We ran hybrid DFT (HSE06) on chalcopyrite-type CuPN<sub>2</sub> and found that its magnetic moment is 0.00 μB per atom. We ran DFT (r2SCAN) on PdO<sub>2</sub> (P-3m1) and found that its magnetic moment is 0.00 μB per atom. We ran DFT (r2SCAN) on CsWF7 (Pa-3) and found that its magnetic moment is 0.00 μB per atom. When CuNa<sub>2</sub>KO<sub>2</sub> (I4mm) is calculated with DFT (r2SCAN), the magnetic moment is 0.00 μB per atom. We ran r²SCAN+U on Mo<sub>2</sub>La<sub>2</sub>O<sub>7</sub> (Pnnm) and found that its magnetic moment is 0.00 μB per atom. When FeDyO<sub>3</sub> (Pnma) is calculated with r²SCAN+U (remark: 4f moments left out), the magnetic moment is 0.00 μB per atom. We ran DFT (r2SCAN) on Ni<sub>2</sub>LaSbAs (P4/nmm) and found that its magnetic moment is 0.00 μB per atom. When SnPbTl<sub>8</sub>Te<sub>6</sub> (I4/m) is calculated with r²SCAN+rVV10, the magnetic moment is 0.00 μB per atom. When Ti<sub>3</sub>Ca<sub>2</sub>O<sub>8</sub> (C2/m) is calculated with hybrid DFT (HSE06), the magnetic moment is 0.00 μB per atom. We ran DFT (r2SCAN) on Mg<sub>4</sub>BaSi<sub>2</sub> (P4<sub>2</sub>/mnm) and found that its magnetic moment is 0.00 μB per atom. We ran DFT (r2SCAN) on KZn4P3 (R-3m) and found that its magnetic moment is 0.00 μB per atom. When CdPt<sub>5</sub> (Cmmm) is calculated with r²SCAN+rVV10, the magnetic moment is 0.00 μB per atom. When KMgBi (P4/nmm) is calculated with r²SCAN+rVV10, the magnetic moment is 0.00 μB per atom. When CaBaSi (Pnma) is calculated with DFT (r2SCAN), the magnetic moment is 0.00 μB per atom. When OsHf<sub>3</sub> (Immm) is calculated with DFT (r2SCAN), the magnetic moment is 0.00 μB per atom. We ran hybrid DFT (HSE06) on Th<sub>2</sub>C<sub>2</sub>Te (C2/c) and found that its magnetic moment is 0.00 μB per atom. We ran DFT (r2SCAN) on Pt<sub>2</sub>Rh<sub>5</sub> (I4/mmm) and found that its magnetic moment is 0.00 μB per atom. When Zr7N8 (C2/m) is calculated with r²SCAN+rVV10, the magnetic moment is 0.00 μB per atom. When CuPbO<sub>2</sub> (Imma) is calculated with DFT (r2SCAN), the magnetic moment is 0.00 μB per atom. We ran DFT (r2SCAN) on Tl4Nb4O13 (R3m) and found that its magnetic moment is 0.10 μB per atom. We ran DFT (r2SCAN) on AuEr<sub>2</sub> (Pnma) (remark: 4f moments left out) and found that its magnetic moment is 0.00 μB per atom. When W<sub>2</sub>AlNaO<sub>8</sub> (C2/c) is calculated with r²SCAN+U, the magnetic moment is 0.00 μB per atom. We ran DFT (r2SCAN) on Fe<sub>8</sub>Co<sub>3</sub>ZnO<sub>16</sub> (P1) and found that its magnetic moment is 0.68 μB per atom. We ran DFT (r2SCAN) on BiHf<sub>2</sub> (I4/mmm) and found that its magnetic moment is 0.00 μB per atom.